Calculated properties

Within PBEsol + spin-orbit coupling, orthorhombic IrRhLa in Imma is found to have a (1/ρ)(dρ/dT) at room temperature of 0.35 % per K, a volume resistivity at 77 K of 13 μΩ·cm, a lowest 8 nm nanowire resistivity among the three axes at room temperature of 87 μΩ·cm, a current-weighted electron mean free path at room temperature of 4.3 nm, a Drude relaxation time at room temperature of 12 fs and an electronic thermal conductivity κe at room temperature estimated using the Wiedemann-Franz law of 11 W/mK.

N-type carriers in kesterite SnZnAg2Te4 was studied in r2SCAN + spin-orbit coupling (remark: The undoped crystal's own electrons and holes change the coefficient by 10 μV/K or more up to 10¹⁸ per cm³ at 600 K and up to 10¹⁹ at 900 K, and the second set's often at heavier doping and lower temperature too. Those values hang on the gap, and on giving electrons and holes the same relaxation time. r2SCAN usually makes a gap too narrow. HSE06 gives these bands a gap of 0.69 eV), where its thermoelectric power at 600 K and a carrier density of 1e+18 cm⁻³ equals -281 μV/K, its thermoelectric power at 600 K and a carrier density of 1e+19 cm⁻³ equals -231 μV/K, its thermoelectric power at 600 K and a carrier density of 1e+20 cm⁻³ equals -120 μV/K and its thermoelectric power at 600 K and a carrier density of 1e+21 cm⁻³ equals -53 μV/K.

orthorhombic ordered Mg0.75Hg0.25O in Cmmm was studied in r²SCAN, where its εs equals 19.8.

Within r2SCAN+rVV10 and r2SCAN, monoclinic Al2InSb3 in Cc (remark: signs depend on the cell's orientation) is found to have a piezoelectric coefficient d11 of 0.8 pC/N, a piezoelectric coefficient d12 of -0.9 pC/N, a piezoelectric coefficient d13 of 0.1 pC/N, a piezoelectric coefficient d15 of 1.3 pC/N, a piezoelectric coefficient d24 of 1.0 pC/N and a piezoelectric coefficient d26 of -1.7 pC/N.